Computed values

- periclase (magnesia), V_Mg defect, charge +2, spin 2, about D4h symmetry, nucleus: Mg with 6 O at 2.06 to 2.11 Å, 4.74 Å from the atom with the most spin, mean of 2 alike: HSE06 (remark: HSE06, which gave the structure, may spread the hole too far; the isotropic part lacks core polarization) A_iso(²⁵Mg) 0.46 MHz, magnesium-25 anisotropic HFCC b defined by A∥ = a_iso + 2b -0.10 MHz